DFT results

- the reaction Rh(C2H4)2(Cp)* + H* → Rh(C2H4)2* + CpH* on Si-terminated MnP-type RhSi(011) (axes b < a < c): rev-vdW-DF2 (remark: DFT didn't follow the whole path) Rh–C distance in the transition state, breaking bond 2.31 Å, C-H bond length in the transition state (forming bond) 1.76 Å, modulus of the imaginary harmonic frequency of the transition structure on a rigid slab 867 cm⁻¹, transition-state net Bader charge of the adsorbate -0.56 e, zero-point energy correction to the forward activation energy -0.19 eV
- the reaction RhCp(CO)* → Rh(CO)* + (Cp)* on Rh(211): rev-vdW-DF2 (remark: the saddle has no imaginary mode on a rigid slab) Rh–C distance in the transition state, breaking bond 2.30 Å, transition-state net Bader charge of the adsorbate -0.36 e, zero-point energy correction to the forward activation energy -0.09 eV